First-principles data

r²SCAN predicts that TiNi6Zn (P4/mmm) has a B_0 of 203 GPa.